Calculated properties

When a sheet of alpha-tin(II) oxide (2 layers) is calculated with DFT-LDA, the electron affinity (EA) is 3.51 eV. In experiments on SnO (P4/nmm), the electron affinity is 3.8 eV (printed film about 4 nm thick, UPS).
We ran HSE06 hybrid DFT on trigermanium tetranitride (Ge3N4) (space group P31c, #159) and found that its computed maximum bandgap in the neighbourhood of the Fermi energy is 3.862 eV and its computed E_LUMO − E_HOMO is 3.862 eV.
When a neutral missing N atom (site 3 of 6) in AlGa2N3 (space group Cm, #8) (36-atom cell, from the pure elements) is calculated with DFT (PBE), the formation energy E_f is 3.53 eV.
When AsGaInN(11-20) surface (space group P3m1, #156) (5.4 Å film) is calculated with DFT (PBEsol), the electron affinity (EA) is 4.58 eV.
When an Au atom occupying a Hg lattice site in HgIn4MgS8 (space group F-43m, #216) (1 in 4) is calculated with r2SCAN meta-GGA, the lattice parameter a is 10.85 Å, the average bond length at the dopant site (4 nearest neighbors) is 2.473 Å and the relative change in volume per atom is -0.535 %.
When a neutral missing O atom (site 4 of 7) in B2K3NbO12Ta2 (space group Amm2, #38) (40-atom cell) is calculated with SCAN, the total magnetic moment per cell is 2 Bohr magnetons and the largest atomic spin magnetic moment is 0.552 Bohr magnetons.
When Al2NP (space group P3m1, #156) is calculated with HSE06 hybrid DFT, the computed minimum direct energy gap is 0.240 eV.
When germanium (Ge) is calculated with DFT-LDA, the longitudinal wave speed cL in a polycrystal is 5.138 km/s, the polycrystalline transverse sound velocity is 3.153 km/s and the Debye temperature ΘD from the average sound velocity is 370.6 K. As measured, it has a longitudinal speed of sound of 5400 m/s (low frequency), a transverse speed of sound of 3.2 km/s (cubic) and a Debye temperature of 370 K (diamond).
We ran DFT (PBE) on Mg2HgZn2Te5 (space group Cm) and found that its lattice parameter a is 7.837 Å, its b lattice parameter is 4.524 Å and its unit cell dimension c is 18.75 Å.
When a neutral missing Si atom (next to 3 C) in CSi3 (space group P3m1, #156) (36-atom cell, Si-rich) is calculated with DFT-LDA (remark: doubtful: it includes the strain energy of another functional's geometry), the formation energy E_f is 0.04 eV.
When a sheet of boron nitride (BN) (space group P-6m2, #187) (2 layers) is calculated with DFT-LDA (remark: doubtful), the ionization potential (IP) is 6.22 eV.
When Ta2NbN3 (space group R32) is calculated with DFT (PBE), the V/N is 10.9 Å³ per atom.